A (110) slab of BaGa₂Al₄ (Cmmm, no. 65) (8.6 Å film) was studied in vdW-DF2 (remark: doubtful: it includes the strain energy of another functional's geometry), where its surface formation energy equals 0.5 J/m^2.
The (10-10) surface of CaY2Cu6 (P6/mmm) (12.5 Å film) was studied in r2SCAN+SOC (remark: doubtful: it includes the strain energy of another functional's geometry), where its surface formation energy equals 1.4 J/m^2.
Within DFT (r2SCAN), the (100) surface of SrO2 (Immm) (18.9 Å film) is found to have a surface formation energy of 0.9 J/m^2.
Within DFT (PBEsol), a (001) slab of MnFe₂ (Fmmm, no. 69) (6.0 Å film) is found to have a surface formation energy of 3.0 J/m^2.
A (0001) slab of Au (R3̄m, no. 166) (14.3 Å film) was studied in r2SCAN+SOC, where its surface formation energy equals 0.9 J/m^2. When Au (fcc, Fm-3m) is measured, the mean surface energy is 1.4 J/m².
Within r2SCAN+SOC, a (110) slab of TiPt₂Cu (P4/mmm, no. 123) (9.1 Å film) is found to have a surface formation energy of 1.5 J/m^2.
Within SevenNet-l3i5 (machine-learned potential), a (110) slab of NbMo₂ (I4/mmm, no. 139) (13.4 Å film) is found to have a surface formation energy of 2.3 J/m^2.
Within EAM (force field), a (100) slab of Pt₆Ag₅ (C2/m, no. 12) (22.1 Å film) is found to have a surface formation energy of 2.0 J/m^2.